Calculated properties

| Formula | Functional | Energy from the start [eV] |
|---|---|---|
| Si: silicon with 1 Li and 1 H added, and 1 Si removed, in charge state −2, structure 10f890 | DFT-r2SCAN | -0.92 |